DFT results

wurtzite AlN [P63mc], Y on Al's site next to a vacancy of N, charge +3, atom: Y with 4 N at 2.14 to 2.83 Å, part of the defect | HSE06 ΔSCF on r2SCAN geometries (remark: such values missed their lab check, which had only other elements) | ΔEB(Y 3d) relative to Y_Al (q = 0) 2.78 eV